Calculated properties

BaCdBiF (No. 129) by PET-MAD-S 1.6 (machine-learned potential) → formation energy from the elements -1.96 eV per atom
Y10FeTl3 (No. 194) by DFT-PBE → formation energy from the elements -0.23 eV per atom